First-principles data

1. orthorhombic Rb2PdTeO5 in #63: r2SCAN compression modulus 78 GPa